{"formula": "CoSi2", "sg": "Fm-3m", "case": "antisite disorder, long-range order parameter 0.50, where 1 is ordered and 0 random, begun with parallel moments, atoms at rest, averaged over directions", "xc": "r2SCAN + Kubo-Greenwood on PBEsol geometries", "remark": "not checked against measurements; the lattice partly rebuilt itself on relaxing; a cell changed shape, which a film might not allow; not fully relaxed; this functional tends to overestimate metals' moments", "residual resistivity of one spin channel alone (spin parallel to the starting moments) [μΩ cm]": 370, "residual resistivity of one spin channel alone (spin antiparallel to the starting moments) [μΩ cm]": 500}
{"formula": "Cu", "sg": "Fm-3m", "case": "randomly placed Mo atoms on Cu sites, 12.0 per 100 lattice sites, begun with parallel moments, atoms at rest, averaged over directions", "xc": "r2SCAN + Kubo-Greenwood on PBEsol geometries", "remark": "this functional tends to overestimate metals' moments; relaxed without spin", "residual resistivity of one spin channel alone (spin parallel to the starting moments) [μΩ cm]": 280, "residual resistivity of one spin channel alone (spin antiparallel to the starting moments) [μΩ cm]": 270}
{"formula": "TiSi", "sg": "Pnma", "case": "randomly placed Si vacancies, 3.1 per 100 lattice sites, or 6% of the Si sites, begun with parallel moments, atoms at rest, averaged over directions", "xc": "LDA + Kubo-Greenwood on PBEsol geometries", "remark": "may be somewhat high, as the method gives the perfect crystal a resistivity too; the host has few or slow carriers, so it may be off severalfold; relaxed without spin", "residual resistivity of one spin channel alone (spin parallel to the starting moments) [μΩ cm]": 280, "residual resistivity of one spin channel alone (spin antiparallel to the starting moments) [μΩ cm]": 280}
{"formula": "tetragonal Al3Ru2", "sg": "No. 139", "case": "Ru randomly substituted for Al, 6.0 per 100 lattice sites, i.e. 10% of the Al sublattice, ferromagnetic initialization, static lattice, directionally averaged", "xc": "PBEsol + Kubo-Greenwood", "remark": "over 15% unsure, as the sampled cells differ; some moments ended antiparallel, which may not be the lowest order", "residual resistivity of one spin channel alone (spin parallel to the starting moments) [μΩ cm]": 370, "residual resistivity of one spin channel alone (spin antiparallel to the starting moments) [μΩ cm]": 360}
{"formula": "tetragonal MoSi2", "sg": "No. 139", "case": "Mo randomly substituted for Si, 12.2 per 100 lattice sites, i.e. 18% of the Si sublattice, ferromagnetic initialization, static lattice, directionally averaged", "xc": "LDA + Kubo-Greenwood on PBEsol geometries", "remark": "the true value may be far higher, owing to localization; the host has few or slow carriers, so it may be off severalfold; run without spin, though such a defect may be magnetic; a cell changed shape, which a film might not allow; relaxed without spin", "residual resistivity of one spin channel alone (spin parallel to the starting moments) [μΩ cm]": 630, "residual resistivity of one spin channel alone (spin antiparallel to the starting moments) [μΩ cm]": 630}
{"formula": "cubic AlRu", "sg": "No. 221", "case": "anti-site disordering, order parameter η = 0.51 (η = 1 ordered, η = 0 random), parallel initial spins, ions fixed at their sites, isotropic average over directions", "xc": "PBEsol + Kubo-Greenwood", "remark": "not checked against measurements; relaxed without spin", "residual resistivity of one spin channel alone (spin parallel to the starting moments) [μΩ cm]": 460, "residual resistivity of one spin channel alone (spin antiparallel to the starting moments) [μΩ cm]": 450}
{"formula": "Ni2Si", "sg": "Pnma", "case": "randomly placed Ni atoms on Si sites, 6.2 per 100 lattice sites, or 19% of the Si sites, begun with parallel moments, atoms at rest, averaged over directions", "xc": "r2SCAN + Kubo-Greenwood on PBEsol geometries", "remark": "this functional tends to overestimate metals' moments", "residual resistivity of one spin channel alone (spin parallel to the starting moments) [μΩ cm]": 130, "residual resistivity of one spin channel alone (spin antiparallel to the starting moments) [μΩ cm]": 210}
{"formula": "VSi2", "sg": "P6222", "case": "randomly placed interstitial O atoms, 12.2 per 100 lattice sites, begun with parallel moments, atoms at rest, averaged over directions", "xc": "PBEsol + Kubo-Greenwood", "remark": "not checked against measurements; the true value may be far higher, owing to localization; the host has few or slow carriers, so it may be off severalfold; the interstitials may not be on their most stable site; another site could change it twofold or more", "residual resistivity of one spin channel alone (spin parallel to the starting moments) [μΩ cm]": 620, "residual resistivity of one spin channel alone (spin antiparallel to the starting moments) [μΩ cm]": 610}